1. Ba6Sn2OS (Fm-3m): HSE06 calculated band-gap energy (incl. SOC) 0.00 eV
2. BaSrSn (P-62m): HSE06 calculated band-gap energy (incl. SOC) 0.00 eV
3. platinum diarsenide (Pnnm): r²SCAN calculated band-gap energy (incl. SOC) 0.00 eV; vs observed: PtAs2 (Pa-3): band gap 0.8 eV (polycrystal, thermal gap, approximate, sintered sample, from 700-1000 K data, resistivity vs temperature)
4. Zr6Co2Ir (Immm): r²SCAN calculated band-gap energy (incl. SOC) 0.00 eV
5. Eu2MgTaO6 (P21/c): r²SCAN calculated band-gap energy (incl. SOC) 0.00 eV
6. Hf2TaPd (P4/mmm): r²SCAN calculated band-gap energy (incl. SOC) 0.00 eV
7. Ba2GaSbAs (P21/m): HSE06 calculated band-gap energy (incl. SOC) 0.00 eV
8. Ba2Pt3Zn5 (Ibam): r²SCAN calculated band-gap energy (incl. SOC) 0.00 eV
9. Zr3Pt12Al (P4/mmm): r²SCAN calculated band-gap energy (incl. SOC) 0.00 eV
10. Zr3CBiN (P-3m1): r²SCAN calculated band-gap energy (incl. SOC) 0.00 eV
11. Rb4Pu3ZrSe8 (R-3m): r2SCAN+rVV10 calculated band-gap energy (incl. SOC) 0.00 eV
12. MnFeIr2 (P4/mmm): r²SCAN calculated band-gap energy (incl. SOC) 0.00 eV